According to HSE06 ΔSCF on r²SCAN+rVV10 geometries, a surface Mg atom (bonded to 5 O, and to O of the adsorbate; level with the adsorbate-free surface's top heavy atom) beside intact adsorbed H2O on bare MgO(100) (coverage 0.71 per nm²) (remark: its calibration, in a metal, may not carry over) has a Mg 2p3/2 BE (vs. E_vac of the adsorbate-free surface, one-point calibration to experiment) of 53.79 eV.